First-principles data

According to HSE06, Si_Hf-Mg_Hf in HZO (Pc, no. 7) (polar orthorhombic phase, Hf and Zr in alternate (001) planes, charge -1, spin 1/2, about C1 symmetry, nucleus: O with 1 Hf at 2.04 Å, 1 Zr at 2.15 Å and 1 O at 2.34 Å, with the most spin) (remark: this charge is never the stable one) has a Fermi contact hyperfine coupling a_iso of ¹⁷O of -44.5 MHz, an axial component of the ¹⁷O hyperfine tensor, (A∥ − A_iso)/2 of -116 MHz, a ¹⁷O quadrupole coupling constant of -12.5 MHz, a nuclear quadrupole coupling asymmetry η of 0.29, a local spin population from Voronoi analysis of 0.749 electrons and an atomic s spin population ρ_s (PAW sphere) of 0.011 electrons.
At the HSE06 level, Ca on Hf's site next to Sn on Hf's site in monoclinic HfO2 (P21/c) (charge -1, spin 1/2, about C1 symmetry, nucleus: O with 1 O at 2.16 Å and 3 Hf at 2.16 to 2.18 Å, 2.16 Å from the atom with the most spin) (remark: this charge is never the stable one) shows a Fermi contact hyperfine coupling a_iso of ¹⁷O of -70.1 MHz, an axial component of the ¹⁷O hyperfine tensor, (A∥ − A_iso)/2 of -79.7 MHz, a ¹⁷O quadrupole coupling constant of -7.61 MHz, a nuclear quadrupole coupling asymmetry η of 0.17, a local spin population from Voronoi analysis of 0.488 electrons and an atomic s spin population ρ_s (PAW sphere) of 0.012 electrons.
At the r²SCAN on HSE06 geometries level, Cl_O-Al_Zr in monoclinic zirconia (charge -1, spin 1/2, on the O site with 3 Zr at a mean 2.09 Å, about C1 symmetry, nucleus: O with 4 Zr at 2.12 to 2.30 Å, 2.12 Å from the atom with the most spin) (remark: in a test radical the isotropic part was over 25% off the all-electron value) shows a Fermi contact hyperfine coupling a_iso of ¹⁷O of -3.24 MHz and an axial component of the ¹⁷O hyperfine tensor, (A∥ − A_iso)/2 of -6.12 MHz.
According to r²SCAN on HSE06 geometries, V_Al-Ca_Al in sapphire (alumina) (charge -3, spin 1/2, about C1 symmetry, nucleus: O with 2 Al at 1.79 to 1.83 Å and 1 Ca at 2.07 Å, with the most spin) (remark: in a test radical the isotropic part was over 25% off the all-electron value) has a Fermi contact hyperfine coupling a_iso of ¹⁷O of -109 MHz and an axial component of the ¹⁷O hyperfine tensor, (A∥ − A_iso)/2 of -98.5 MHz.
According to DD-PBE0 on HSE06 geometries, vanadium (V, which isn't a vacancy) on Hf's site in HfSiO4 (I41/amd) (charge -1, spin 1, about Cs symmetry, nucleus: O with 1 Si at 1.62 Å, 1 Hf at 2.10 Å and 1 V at 2.28 Å, 2.28 Å from the atom with the most spin) has a Fermi contact hyperfine coupling a_iso of ¹⁷O of 1.50 MHz, an axial component of the ¹⁷O hyperfine tensor, (A∥ − A_iso)/2 of 0.55 MHz and a local spin population from Voronoi analysis of -0.005 electrons.
According to HSE06, Sc_Mg-Li_Mg in magnesium oxide (charge +1, spin 1/2, about Cs symmetry, nucleus: O with 1 Sc at 2.06 Å, 4 Mg at 2.09 to 2.14 Å and 1 Li at 2.22 Å, 3.01 Å from the atom with the most spin, mean of 2 alike) (remark: HSE06, which gave the structure, may spread the hole too far) has a Fermi contact hyperfine coupling a_iso of ¹⁷O of -1.16 MHz, an axial component of the ¹⁷O hyperfine tensor, (A∥ − A_iso)/2 of -3.49 MHz, a ¹⁷O quadrupole coupling constant of -0.77 MHz, a nuclear quadrupole coupling asymmetry η of 0.35, a local spin population from Voronoi analysis of 0.019 electrons and a l = 1 component of the spin population in the atom's PAW sphere of 0.017 electrons.
According to DD-PBE0 on HSE06 geometries, Li_Ga-Al_Ga in β-gallium oxide (C2/m, no. 12) (charge +1, spin 3/2, on the Ga site with 4 O at a mean 1.84 Å and the Ga site with 6 O at a mean 2.00 Å, about C1 symmetry, nucleus: O with 2 Ga at 1.90 to 2.01 Å and 1 Li at 1.92 Å, 2.97 Å from the atom with the most spin) (remark: the ground state is unsure) has a Fermi contact hyperfine coupling a_iso of ¹⁷O of -20.8 MHz, an axial component of the ¹⁷O hyperfine tensor, (A∥ − A_iso)/2 of -42.2 MHz, a ¹⁷O quadrupole coupling constant of -12.5 MHz and a local spin population from Voronoi analysis of 0.829 electrons.
At the HSE06 level, the point defect Cd_Ge in rutile germanium dioxide (P4_2/mnm, no. 136) (charge -1, spin 1/2, about D2h symmetry, nucleus: O with 3 Ge at 1.87 to 1.90 Å, 4.46 Å from the atom with the most spin, mean of 8 alike) shows a Fermi contact hyperfine coupling a_iso of ¹⁷O of -1.57 MHz, an axial component of the ¹⁷O hyperfine tensor, (A∥ − A_iso)/2 of -2.23 MHz, a ¹⁷O quadrupole coupling constant of 7.98 MHz, a nuclear quadrupole coupling asymmetry η of 0.14, a local spin population from Voronoi analysis of 0.011 electrons and a l = 1 component of the spin population in the atom's PAW sphere of 0.010 electrons.
According to PBEsol on HSE06 geometries, the point defect Ir_Zn in zinc oxide (charge +2, spin 1/2, about Cs symmetry, nucleus: O with 4 Zn at 1.93 to 1.98 Å, 4.87 Å from the atom with the most spin, mean of 2 alike) (remark: sensitive to the k-mesh) has a Fermi contact hyperfine coupling a_iso of ¹⁷O of -1.66 MHz, an axial component of the ¹⁷O hyperfine tensor, (A∥ − A_iso)/2 of -0.53 MHz, a ¹⁷O quadrupole coupling constant of -0.51 MHz and a local spin population from Voronoi analysis of 0.003 electrons.